Calculated properties

Within GGA-PBEsol, wurtzite-derived Zn3WN4 is found to have a volume per atom of 12.1 Å3/atom.
Within CHGNet 0.3.0 (machine-learned potential), the (11-20) surface plane of ordered NiSe0.5S0.5 in P-6m2 (5.4 Å thick film) is found to have a specific surface energy of 0.18 J m⁻².
A neutral C vacancy in MgCNi3 in Pm-3m (35-atom cell) was studied in r²SCAN, where its electronic density of states near the Fermi level (within about 0.4 eV) equals 0.598 states/eV per atom, its spin polarisation in the vicinity of the Fermi level equals -11.99 %, its total magnetic moment per cell equals 5.231 Bohr magnetons and its max. atomic spin moment ms equals 0.358 Bohr magnetons.
Within PBE+D3, a 2D sheet of Li3AlGa2S6 in C2 (1 layer thick) is found to have a calculated energy band gap of 2.77 eV.
Within LDA, Mo8MnCoPt2Ni4 in I4/mmm is found to have a calculated energy band gap of 0.00 eV.
A substitutional antimony impurity at the silicon site (next to 3 Ge and 1 Si) in ordered Si0.625Ge0.375 in P-43m (5% Sb doping) was studied in GFN1-xTB (tight binding), where its calculated largest gap near EF equals 0.347 eV and its calculated E_gap (HOMO-LUMO) equals 0.000 eV.
The (001) surface plane of W2MoSi6 in C222 (19.9 Å thick film) was studied in AM05, where its work function equals 4.13 eV.
Within GGA-PBE, a neutral Pt vacancy in OsPtO4 in Cmmm (24-atom cell) is found to have an electronic density of states near the Fermi level (within about 0.4 eV) of 0.469 states/eV per atom.
Within r²SCAN, a neutral arsenic monovacancy (site 2 of 4) in GaAl2BAs4 in Pm (32-atom supercell, referenced to the pure elements) is found to have a formation enthalpy of 3.68 eV.
HfZrSe2Te2 in Pm was studied in PBE+D3(BJ), where its formation energy equals -1.09 eV/atom.
Within GGA-PBEsol, the (11-20) surface plane of Ga2NAs in P3m1 (7.1 Å thick film) is found to have an electron affinity χ of 4.37 eV.
Within WC, the (010) surface plane of ordered Hf0.5Zr0.5Si in P21/m (5.7 Å thick film) is found to have a work function of 3.60 eV.
The (110) surface plane of B2 CsI (9.9 Å thick film) was studied in PBE+rVV10L (remark: doubtful: it includes the strain energy of another functional's geometry), where its specific surface energy equals 0.18 J m⁻².
Within LDA, a 2D sheet of In5GaSe5S in Cm (1 layer thick) is found to have a calculated minimum vertical band gap of 1.621 eV.
GeSb2SeTe3 in R3m was studied in r2SCAN+rVV10 (remark: doubtful), where its electron band mass equals 0.14 m₀.
Within PBE+D3(BJ), the (11-20) surface plane of CuPt-ordered Ga0.5Al0.5As in R3m (8.1 Å thick film) is found to have an electron affinity χ of 3.90 eV.